Compound & Space group & Case & Theory & Magnetic moment [μB per atom] \\
\hline
CaO$_4$Pu & R-3m, #166 & - & PBEsol+U+SOC & 0.27 \\
Fe$_4$NiPd$_4$ & I4/mmm, #139 & - & r2SCAN & 1.61 \\
Fe$_5$NiPd$_3$Pt(110) slab & P4mm, #99 & film thickness 3.7 Å & HSE06 & 1.92 \\
Ag$_2$Au$_2$CuNi$_4$ & C2/m, #12 & - & HISS & 0.43 \\
Fe$_2$Mn$_2$NiPdPt$_2$ & C2/m, #12 & - & HSE06 & 2.04 \\
Au$_3$Ni$_4$(100) slab & I4/mmm, #139 & film thickness 4.1 Å & BEEF-vdW & 0.41 \\
scheelite-type potassium perruthenate(100) slab & - & film thickness 8.5 Å & PBEsol & 0.17 \\
FePtSc$_2$(110) slab & P4/mmm, #123 & film thickness 11.2 Å & HSE06 & 0.45 \\